Simulation summary

Compound & Symmetry & Case & Functional & Remark & Result \\
\hline
Ru2Al3 & I4/mmm & K-for-Ru substitution, element-rich limits at μi = μi(pure element) or where a vacancy formation energy reaches zero, other compounds neglected & optB86b-vdW on r2SCAN geometries & not checked against measurements; may not be converged with the cell's size & K impurity formation energy in the Ru-rich limit, referenced to bulk K 6.25 eV; K impurity formation energy in the Al-rich limit, referenced to bulk K 4.58 eV \\
IrSi & Pnma & vacancy-assisted Li migration, substitutional on the Si site, paired with a Si vacancy, b < a < c setting & r2SCAN meta-GGA & not checked against measurements & impurity–vacancy binding energy (positive if attractive) 0.20 eV \\
wurtzite AlN & P63mc & Ga on Al's site next to Li on Al's site, charge 0, spin 1, about Cs symmetry, nucleus: N with 3 Al at 1.83 to 1.86 Å and 1 Li at 1.90 Å, 3.4 Å from the atom with the most spin, mean of 2 alike & HSE06 hybrid DFT & - & nitrogen-14 hyperfine interaction tensor eigenvalue closest to zero 0.49 MHz; principal component of A(¹⁴N) with the second-largest magnitude 1.23 MHz; principal ¹⁴N hyperfine coupling constant of largest magnitude 6.33 MHz; core-polarization contribution to the ¹⁴N isotropic hyperfine coupling constant -2.07 MHz \\
otherwise H-covered Si(111) & - & gain peak (mostly the scissor of BH2 bonded to Si) in the infrared difference spectrum (after less before, reacting groups only, field normal to the surface, 20 cm-1 line width) of the step BH3(g) → BH2* + H* (at two neighbouring top atoms (bare Si and bare Si)), 1.2 nm² cell & r2SCAN+rVV10 & the product may have lower forms & harmonic frequency 1132 cm⁻¹ \\
surface reaction RhCl* + H* = Rh* + HCl* on the (100) facet of Rh & - & - & harmonic transition-state theory on r2SCAN+rVV10//rev-vdW-DF2 & the same calculation in rev-vdW-DF2 missed its lab check on barriers; freeing the products takes more than this barrier; no saddle, and the path may rise further; a reactant or product has no intact minimum & log₁₀(k1/s⁻¹), forward step, per site with θ = 1 for each adsorbed reactant, T = 200 °C -3.1; log₁₀(k1/s⁻¹), forward step, per site with θ = 1 for each adsorbed reactant, T = 300 °C 0.0; log₁₀(k1/s⁻¹), forward step, per site with θ = 1 for each adsorbed reactant, T = 400 °C 2.2 \\
the transition state in the aqueous oxidation of the Ge-H bond of GeH2(SiH3)-H (a cluster model of SiGe) by peracetic acid with HF & - & 3 further explicit waters, etchant at 1 mol/L, its parts already together, one-step oxidation; at this point: Ge-O forms, H-O forms, Ge-H breaks and O-O breaks & B3LYP-D4/C-PCM & - & r(Ge–H_leaving) 1.634 Å; abs(ν_imag) 779 cm⁻¹; forming Ge–O bond distance 2.987 Å; entering group–reaction centre–leaving group angle 8 ° \\
Al_Hf defect near the interface between amorphous HfO2 and the amorphous Al2O3 beneath it & - & 2.2 Å deep in the a-HfO2 layer measured from interface 2, bonded to 6 O & HISS & one site in one model; a metastable level in HSE06; involves a charge at which the stack's own anions bond to each other; not converged with the cell's size; the same calculation in HSE06 missed its lab check & +1/0 CTL referenced to the VBM of amorphous HfO2 2.19 eV \\
gaseous SnMe3Br & - & name: bromotrimethyltin & binary-encounter-Bethe (BEB) theory on G0W0 levels//ωB97X-D3(BJ) & not checked against measurements & electron ionization (EI) cross-section peak energy 64 eV \\
HfZrO4 & Cmmm & Rh on Hf's site, with the pure elements as reservoirs & HSE06 hybrid DFT & an unsure finite-size correction; a hybrid suits this metal reservoir poorly; not checked against measurements & formation energy (charge -5, Fermi level at VBM) 29.23 eV \\
amorphous indium gallium zinc oxide with an atomic ratio of In:Ga:Zn = 1:3:2 & - & Zn atom (bonded to 4 O; 2.81 Å from the defect) at an O vacancy (charge 0; the missing O was bonded to 2 Ga and 1 Zn; nearest metals Ga at 1.7 Å, Ga at 1.7 Å, Zn at 2.8 Å, Ga at 3.2 Å and Ga at 3.3 Å) & r2SCAN meta-GGA & such values missed their lab check; a learned potential made the glass & ⁶⁷Zn NQCC (C_Q) 35.6 MHz; EFG asymmetry parameter η 0.48 \\
gaseous Sc(allyl)3 & - & name: tris(allyl)scandium & ωB97X-D3(BJ) & - & Hirshfeld partial charge on scandium 0.41 e; least positive Hirshfeld charge on one allyl ligand -0.14 e; most positive Hirshfeld charge on one allyl ligand -0.13 e \\
amorphous In-Zn oxide (In:Zn = 1:5) & - & hydroxyl's O at interstitial H (charge -1; with two electrons trapped on metals) & r2SCAN meta-GGA & such values missed their lab check; a learned potential made the glass; most sites may ionize in a larger cell; some sites include a lasting rearrangement of the glass; most sites are probably less stable than at charge +1 & average magnitude of C_Q = e²qQ/h for ¹⁷O across 24 sites 4.93 MHz; ¹⁷O C_Q magnitude (min of 24 sites) 3.17 MHz; max abs(C_Q) of ¹⁷O over 24 sites 6.98 MHz; 1σ variation over 24 sites in the unsigned ¹⁷O NMR quadrupolar coupling C_Q 1.10 MHz; ¹⁷O NMR quadrupolar coupling magnitude abs(C_Q), averaged over the 8 sites with 1 O–In and 2 O–Zn bonds each 4.41 MHz; average absolute quadrupolar coupling constant C_Q of O-17, 3 sites bonded to 2 Zn 5.39 MHz \\
elementary step SiH3I* → SiH3* + I* at the Co/Si-terminated (110) surface of CoSi2 & - & - & rev-vdW-DF2 & it probably has a faster way to split & silicon-iodine distance in the activated complex (bond being broken) 3.18 Å; absolute value of the transition-state imaginary frequency, frozen slab 38 cm⁻¹; q_Bader(ads) at the TS -0.19 e; ZPE correction to Ea,fwd 0.00 eV \\
amorphous SiO_x network with stoichiometry x = 1.5 (represented by Si44O66) & - & reaction Si-O + HCl → Si-Cl + H-O of one molecule with one Si-O bond, attack on Si bonded to 3 O and 1 Si at one representative 1.63 Å bond, leaving O bonded to 2 Si, 146° bond angle at that O & transition-state theory on r2SCAN+rVV10 & not checked against measurements; the glass is a bond-switching model; rough, as the saddle's unstable mode wasn't resolved; the attacked bond doesn't fully break; no tunnelling or back reaction & log10(A/s⁻¹) at 25 °C (ZPE term included in A) 11.6; log10 of the reaction rate constant k in s⁻¹ at 400 °C, starting from the molecular precursor state beside the bond 3.6; common logarithm of the rate per bond in s⁻¹ at sorption equilibrium with 1 bar of gas at 400 °C -5.5; log10(A/s⁻¹) at 400 °C (ZPE term included in A) 12.2; log10 of the reaction rate constant k in s⁻¹ at 900 °C, starting from the molecular precursor state beside the bond 7.4; common logarithm of the rate per bond in s⁻¹ at sorption equilibrium with 1 bar of gas at 900 °C -0.9 \\
4H-SiC & - & Ti-for-Si substitution paired with a F-for-C substitution, 4H polytype, charge 0, spin 1/2, on the hexagonal site of Si and the quasi-cubic site of C, about Cs symmetry, nucleus: Si with 4 C at 1.87 to 1.90 Å, 3.25 Å from the atom with the most spin, mean of 2 alike & r2SCAN on HSE06 geometries & - & Voronoi spin population of the atom 0.002 electrons \\
reaction NiO(iPr-dad)* → Ni(iPr-dad)* + O* on Ni(111) & - & iPr-dad: 1,4-diisopropyl-1,4-diazabutadiene & harmonic transition-state theory on RPBE//rev-vdW-DF2 & the saddle has no imaginary mode on a rigid slab & 200 °C forward rate constant, log10(k/s⁻¹) 9.8; 300 °C forward rate constant, log10(k/s⁻¹) 10.3; 400 °C forward rate constant, log10(k/s⁻¹) 10.7; log10 of the reverse rate constant in s⁻¹ at 300 °C, per site at unit coverages 11.3 \\
amorphous indium gallium zinc oxide with an atomic ratio of In:Ga:Zn = 2:1:3 & - & In atom (bonded to 5 O and 1 H; to 6 O without the defect; 2.00 Å from the defect) at an O vacancy holding one H (charge -1; as H on metal; the missing O was bonded to 2 In and 2 Zn; nearest metals In at 2.2 Å, In at 2.3 Å, Zn at 2.4 Å, Ga at 2.9 Å and Zn at 3.0 Å) & r2SCAN meta-GGA & such values missed their lab check, which had only other elements; a learned potential made the glass; it may ionize in a larger cell; metals trap two of the electrons, and in HSE06 such forms are almost never as stable as charge +1 & ¹¹⁵In quadrupolar coupling constant C_Q -168 MHz; EFG asymmetry parameter η 0.49 \\
NbSi2 & P6_222 & vacancy-assisted Zn migration, Si-site substitutional–vacancy pair, vacancy also on the Si site & RPBE on r2SCAN geometries & not checked against measurements & impurity–vacancy binding energy (positive if attractive) 0.02 eV \\
clean diamond(001)-(2×1) surface & - & neutral Al atom on C's site, slab model with a 1.01 nm² lateral cell & r2SCAN+rVV10 & its electronic state is in doubt & Al Bader charge, sixth atomic layer 2.41 e; Bader charge of the Al atom (in the ninth atomic layer) 2.41 e \\
Ge dangling bond back-bonded to three Ge atoms near the GeO2/Ge(001) interface & - & 0.9 Å into the Ge from interface 1, total charge 0, reaction: Ge-H + HCl → Ge-Cl + H2 & RPBE + transition-state theory with a kT/h prefactor & one path at one site in one model; not checked against measurements & log10 kf (kf in s⁻¹, ZPE-corrected) at 125 °C -6.0; log10 kf (kf in s⁻¹, ZPE-corrected) at 400 °C 2.0; log10 of the backward rate constant in s⁻¹, including ZPE correction, at 125 °C 1.2; log10 of the backward rate constant in s⁻¹, including ZPE correction, at 400 °C 6.2 \\
gaseous HiPr-fmd & - & name: N,N'-diisopropylformamidine & binary-encounter-Bethe (BEB) theory on G0W0 levels//ωB97X-D3(BJ) & not checked against measurements & electron collisional ionisation rate coefficient in a Maxwellian plasma with kT_e = 2 eV 6.3e-16 m³/s; electron collisional ionisation rate coefficient in a Maxwellian plasma with kT_e = 3 eV 4.9e-15 m³/s; electron collisional ionisation rate coefficient in a Maxwellian plasma with kT_e = 5 eV 3.2e-14 m³/s; electron collisional ionisation rate coefficient in a Maxwellian plasma with kT_e = 10 eV 1.7e-13 m³/s \\
a-InGaZnO4 obtained at a quenching rate of 3 K ps⁻¹ & - & O atom (bonded to 1 In, 1 Ga and 1 Zn; 2.47 Å from the defect) at interstitial H (charge -1; as H on metal; nearest metals Zn at 1.6 Å, Ga at 1.7 Å, Zn at 3.0 Å, Ga at 3.2 Å and In at 3.3 Å) & LAK on r2SCAN geometries & such values missed their lab check; a learned potential made the glass; usually not the lowest form at this charge & ¹⁷O quadrupolar coupling constant C_Q 2.83 MHz \\
amorphous In-Ga-Zn oxide (In:Ga:Zn = 1:3:6) & - & In atom (neighbours O at 2.10, 2.20, 2.25 and 2.27 Å; H at 1.78 Å; nearest metal Zn at 2.95 Å; 1.78 Å from the defect) at an O vacancy holding one H (charge -1; as H on metal; the missing O was bonded to 1 In, 1 Ga and 2 Zn; nearest metals Zn at 1.5 Å, Ga at 1.7 Å, Zn at 2.0 Å, In at 2.6 Å and Ga at 3.5 Å) & HSE06 on r2SCAN geometries & such values missed their lab check, which had only other elements; a learned potential made the glass; metals trap two of the electrons, and in HSE06 such forms are almost never as stable as charge +1 & ¹¹⁵In quadrupolar coupling constant C_Q -365 MHz; EFG asymmetry parameter η 0.46 \\
Ge at the coincidence interface of Rh(111) with Al-terminated α-Al2O3(0001) & - & one solute atom per 0.75 nm², matched at 3:1 surface cells, rotated by 30°, Al2O3 strained by -2.2% and -2.2% & r2SCAN meta-GGA & not checked against measurements; an idealized interface, with no sites tried inside the Al2O3; the cell's two interfaces act on each other across the thin layer; the host has moments that may be an artifact & ΔE_seg^s, bulk Rh substitutional site → Rh fracture surface (negative if segregation is favored) -0.92 eV \\